| crystal | case | theory | remark | turning-point distance for a collision energy of 300 eV [Å] |
|---|---|---|---|---|
| an isolated pair of neutral Lu and Pt atoms | lowest electronic state found, head-on collision, by centre-of-mass energy | scalar-relativistic CCSD(T) | not checked against measurements | 0.984 |